- InSc3Al2N6 in P3m1: PET-MAD-S 1.6 (machine-learned potential) single-crystal elastic constant C44 60.20 GPa, ν_VRH 0.331, longitudinal acoustic velocity (polycrystalline average) 7.697 km/s, transverse acoustic velocity vT in polycrystalline form 3.868 km/s, Debye temperature derived from elastic moduli 546.4 K
- Pt2Pd2GeSi3 in Pm: SevenNet-0 (machine-learned potential) formation energy from the elements -0.6 eV atom⁻¹
- Sr2ZrTiO6 in I4/m: DFT-PBE computed band gap 2.5 eV
- NbMoCo4 in F-43m: DFT-r2SCAN atomic volume 12 Å3/atom
- HgCdSe2 in P3m1: DFT-PBE atomic volume 30 Å3/atom
- Al4B4N4As3P in P-6m2: PBE+D3(BJ) atomic volume 15 Å3/atom
- WMo3S3Se5 in P3m1, (0001) in-plane biaxial strain of +2.4%: PBE+D3(BJ) computed band gap 0.3 eV
- CdZnGe2O6 in R3: DFT-r2SCAN formation energy from the elements -1.7 eV atom⁻¹